Calculated properties

crystal, symmetry, system, method, remark, formation energy per atom [eV atom⁻¹]
D019 Fe3Sn, P63/mmc, spins ferromagnetic, DFT (LDA), doubtful: it includes the strain energy of another functional's geometry, 0.09